compound, space group, system, lab value, method, result
Zr3CN2, I4/mmm, -, -, PBEsol, unit-cell parameter a 3.241 Å; c 13.83 Å; density ρ 7.172 g/cc; ⟨d_NN⟩ 2.283 Å; shortest nearest-neighbor distance 2.275 Å
D022-TiGa3, I4/mmm, -, "a = 3.789, c = 8.734 Å (D022)", PBE, unit-cell parameter a 3.808 Å; c 8.829 Å; density ρ 6.669 g/cc; ⟨d_NN⟩ 2.692 Å; shortest nearest-neighbor distance 2.692 Å
orthorhombic W2Se3Te, "Pmn2_1, orthorhombic", -, -, PBE+D3(BJ), unit-cell parameter a 3.328 Å; b-axis length 13.13 Å; c 5.752 Å
SiGe, Pmma, -, -, PBE, unit-cell parameter a 3.960 Å; b-axis length 3.966 Å; c 5.597 Å
tetragonal TiNb, "I4_1/amd, tetragonal", -, -, PBEsol, unit-cell parameter a 6.452 Å; c 6.483 Å; density ρ 6.929 g/cc; ⟨d_NN⟩ 2.798 Å; shortest nearest-neighbor distance 2.798 Å
orthorhombic GaAl5As6, "Pmm2, orthorhombic", "Sn atom occupying an As lattice site (site 2 of 4), 1 in every 12 substituted", -, PBEsol, unit-cell parameter a 4.014 Å; b-axis length 12.10 Å; c 5.799 Å; average distance from the dopant site to its 4 nearest neighbors 2.607 Å; ΔV/V (per-atom volumes) 2.167 %
trigonal Mo2S3Te, "P3m1, trigonal", "Bi atom occupying a Te lattice site, 1 in every 4 substituted", -, r2SCAN+D3(BJ), unit-cell parameter a 3.249 Å; c 12.80 Å; average distance from the dopant site to its 3 nearest neighbors 2.887 Å; ΔV/V (per-atom volumes) 0.157 %
LaPt2Zn, P63/mmc, -, -, PBEsol, unit-cell parameter a 5.549 Å; c 16.56 Å
monoclinic Ta5NbC3, "Cm, monoclinic", -, -, r²SCAN, unit-cell parameter a 16.18 Å; b-axis length 3.115 Å; c 4.947 Å; β (conventional cell) 90.00 degrees
rhombohedral Cd3Hg2S3Se2, "R3m, rhombohedral", -, -, r²SCAN, unit-cell parameter a 4.242 Å; c 51.97 Å
Cu3Al2, -, "(001) film, about 8 Å thick ({210} on the underlying cubic axes)", -, PBEsol, unit-cell parameter a 3.630 Å; b-axis length 8.127 Å; ⟨d_NN⟩ 2.466 Å; thickness excluding van der Waals radii 7.126 Å
Mg5Zn3O8, R3m, -, -, PBEsol, unit-cell parameter a 2.997 Å; c 58.55 Å